Simulation summary

GeSi3O8 (P3221), electrons; HSE06+SOC; Seebeck coefficient at 900 K and a carrier concentration of 1e+18 cm⁻³: -555 μV/K; Seebeck coefficient at 900 K and a carrier concentration of 1e+19 cm⁻³: -358 μV/K; Seebeck coefficient at 900 K and a carrier concentration of 1e+20 cm⁻³: -173 μV/K